DFT results

According to r2SCAN, Ni5Sb2 [C2/m] has a K<sub>0</sub> of 166 GPa.
According to r2SCAN, CsVOF3 [Pbam] has a K<sub>0</sub> of 34 GPa.
According to r2SCAN, Cr5BeB4 [P4/m] has a K<sub>0</sub> of 298 GPa.
According to r2SCAN, hexagonal Mn<sub>3</sub>Ga has a K<sub>0</sub> of 86 GPa.